When IrNiGe [Pmn21] is calculated with DFT (PBE), the electronic density of states near the Fermi level (within about 0.4 eV) is 0.568 states/eV per atom. We ran DFT (PBE) on trigonal Mo2WN3 [P-3m1] (-1% uniaxial strain along [0001]) and found that its electronic density of states near the Fermi level (within about 0.4 eV) is 0.468 states/eV per atom.